First-principles data

1. ScTaP2 in I41/amd: MVS mean density of states in a window of roughly ±0.2 eV centred on EF 0.445 states/eV per atom
2. Cu2In in #63: MS-B86bl mean density of states in a window of roughly ±0.2 eV centred on EF 0.277 states/eV per atom
3. NbPd6Sn in #123: DFT (PBEsol) mean density of states in a window of roughly ±0.2 eV centred on EF 0.569 states/eV per atom, Voigt–Reuss–Hill shear modulus 79.12 GPa, VRH Young's modulus 209.3 GPa, C11 285.0 GPa, C12 156.7 GPa, C13 154.7 GPa
4. GeKO3 in #99: optB86b-vdW mean density of states in a window of roughly ±0.2 eV centred on EF 1.080 states/eV per atom
5. CoTi5 in #123: AM05 mean density of states in a window of roughly ±0.2 eV centred on EF 1.248 states/eV per atom, maximum local spin moment 0.000 Bohr magnetons
6. 2H-NbS2 in P63/mmc, -2.4% biaxial strain in the (0001) plane: rVV10 mean density of states in a window of roughly ±0.2 eV centred on EF 0.873 states/eV per atom, elastic strain energy 16.27 meV/atom, average in-plane stress (tensile positive) -5.851 GPa
7. FeNi2RuY4 in #139, biaxially strained by -2.25% in the (110) plane, cell otherwise fixed: DFT (PBEsol) mean density of states in a window of roughly ±0.2 eV centred on EF 0.456 states/eV per atom, elastic strain energy 14.95 meV/atom, average in-plane stress (tensile positive) -6.095 GPa
8. Co2MnSn3 in #65, biaxially strained by +2% in the (100) plane, cell otherwise fixed: DFT-LDA mean density of states in a window of roughly ±0.2 eV centred on EF 0.763 states/eV per atom, spin polarization near EF -14.01 %, maximum local spin moment 2.657 Bohr magnetons
9. CrV4 in #166: mTASK mean density of states in a window of roughly ±0.2 eV centred on EF 1.240 states/eV per atom
10. Y2ZnIn in Amm2: r2SCAN+SOC mean density of states in a window of roughly ±0.2 eV centred on EF 0.863 states/eV per atom, mean Fermi velocity ⟨vF⟩ 3.145 10⁵ m/s
11. SeTi3 in #63: r2SCAN meta-GGA mean density of states in a window of roughly ±0.2 eV centred on EF 0.695 states/eV per atom
12. CaLaPd2As2 in P-3m1, +3.6% uniaxial strain along [11-20], other dimensions held: r2SCAN+D3(BJ) mean density of states in a window of roughly ±0.2 eV centred on EF 0.316 states/eV per atom, elastic strain energy 14.04 meV/atom, σ (uniaxial, tension positive) 5.879 GPa